We ran r2SCAN on Cu₂MnPt in P4/mmm, No. 123 and found that its average QTAIM charge of Mn is 0.90 e, its average QTAIM charge of Pt is -0.99 e and its average QTAIM charge of Cu is 0.05 e.